r2SCAN+rVV10 gives a C atom (bonded to H and 2 C; one of 4 alike) of intact adsorbed ScCp3 on α-cristobalite SiO$_{2}$(101) with 4.9 Q³ silanols/nm² (surface concentration Γ = 0.61 nm⁻²) (remark: partly dissociated, with a bond stretched by over 18%) a C–H bond length of 1.08 Å, a shortest C-C bond distance of 1.39 Å, a d$_{max}$(C–C) of 1.42 Å and a height along the surface normal, measured from the adsorbate-free slab's topmost heavy atom of 2.6 Å.